HSE06 ΔSCF on r2SCAN+rVV10 geometries run on bare (010) β-Ga₂O₃, surface Ga atom (bonded to 4 O; 0.7 Å below the adsorbate-free surface's top heavy atom) beside reacted H2S (split into SH (on Ga) and H (on O)), coverage 0.73 per nm² (remark: its lab check passed, but had no case like this; the surface is metastable, as it has a lower form; other products may be lower) finished: binding energy offset of the gallium 2p3/2 photoemission peak from the substrate's own peak = 1.00 eV